DFT results

crystal, space group, case, theory, "κ_lat along the highest-conductivity axis (T = 300 K, r2SCAN+rVV10) [W/(m·K)]", smallest principal value of the lattice thermal conductivity tensor at room temperature from the Boltzmann transport equation with r²SCAN [W/(m·K)], r2SCAN+rVV10 anisotropy ratio (max/min) of the lattice thermal conductivity at room temperature, "Tr(κL)/3 of the isotopically pure material at room temperature (BTE, r2SCAN functional) [W/(m·K)]", mode-averaged phonon linewidth normalized by frequency at room temperature in r2SCAN with van der Waals corrections [%], fraction of the phonon thermal conductivity carried by interband tunneling at room temperature (r2SCAN BTE) [%]
La2GeI2, #164, temperature: 300, r2SCAN+D4, 4.8, 0.57, 8.4, 3.39, 1.2, 2